Relaxed structures from a DFT study of interstitial Ti in GaAl7N8 (Cm)

They can include metastable forms and reference structures, such as a clean host or a free molecule. Learned potentials proposed many of the starting structures, and made any amorphous part.

A periodic cell (Al28Ga4N32Ti, atomic moments summing to 1.4 μB), relaxed in r2SCAN with forces of up to 0.76 eV/Å left:
65
Lattice="-5.0094 -6.2314 -5.3961 5.0094 -6.2314 5.3961 -5.0098 -6.2314 5.3975" pbc="T T T"
Al -5.011 -7.743 -2.604
Al -2.209 -3.095 -1.956
N -4.351 -9.326 -1.846
Al -2.462 -9.326 -1.826
N -4.4 -6.17 -1.79
Al -2.503 -6.212 -1.82
N -1.907 -12.376 -0.056
N -1.908 -6.277 -0.055
N -6.955 -9.326 0.007
Ga -5.007 -9.326 -0.013
N -1.886 -9.326 -0.027
N -1.848 -3.095 -0.006
Al -7.508 -10.893 0.882
N -4.385 -10.924 0.858
Al -2.501 -10.87 0.858
N 0.629 -10.84 0.897
Al -2.501 -7.782 0.859
N 0.629 -7.815 0.898
N -4.385 -7.728 0.858
Al -2.23 -4.763 0.976
N 0.398 -4.733 0.984
N 0.398 -1.459 0.985
Al -4.97 -14.008 2.641
N -6.861 -10.969 2.635
Al -5.01 -10.958 2.612
Al -5.01 -7.695 2.612
N -6.915 -14 2.651
N -1.91 -10.851 2.677
Al 0.043 -10.834 2.701
N -1.91 -7.802 2.678
Al 0.043 -7.819 2.702
N -1.855 -13.993 2.804
N -1.855 -4.658 2.805
Al -0.002 -4.679 2.792
N 0.926 -9.327 3.346
N -4.63 -9.326 3.437
Al -2.75 -9.326 3.421
N -4.364 -12.443 3.546
N -4.364 -6.21 3.545
N -4.419 -15.558 3.579
Al -2.517 -15.557 3.611
Al -2.482 -12.417 3.602
N 0.61 -6.252 3.606
Al -2.482 -6.235 3.602
Al 2.507 -6.208 3.577
Ga -5.014 -18.591 5.343
Ga -5.016 -12.528 5.344
Ga -1.132 -9.328 5.342
Al -4.993 -15.558 5.382
N -1.913 -12.393 5.409
Al 0.039 -12.368 5.405
Al -4.865 -9.327 5.388
N -2.901 -9.327 5.361
Ti 1.008 -9.326 5.371
N -1.914 -6.259 5.408
Al 0.038 -6.285 5.405
Al -2.498 -13.99 6.279
N 0.906 -11.062 6.408
Al -2.74 -10.994 6.361
Al -2.739 -7.659 6.361
Al 2.779 -7.658 6.372
N 0.905 -7.59 6.407
N -1.851 -13.915 8.032
N -1.906 -10.883 8.047
Al 0.039 -10.875 8.037
